Within r²SCAN+rVV10, one H2S molecule on free-standing graphene with a six-atom hole (one ring) whose 6 rim atoms each carry one H (remark: r2SCAN+rVV10 missed its lab check on the few such cases measured) is found to have an energy relative to the free gas (at the transition state for passing through) of 2.92 eV, an adsorption energy (in its physisorption well, negative if bound) of -0.320 eV and a barrier to pass through the sheet from its physisorption well of 3.24 eV. Within r²SCAN+rVV10, one NO molecule on free-standing nanoporous monolayer h-BN (one six-atom ring removed, 6 rim atoms each terminated by one H) (remark: r2SCAN+rVV10 missed its lab check on the few such cases measured; the molecule can also react with the sheet) is found to have an energy relative to the free gas (at the transition state for passing through) of 1.11 eV, an adsorption energy (in its physisorption well, negative if bound) of -0.148 eV and a barrier to pass through the sheet from its physisorption well of 1.25 eV.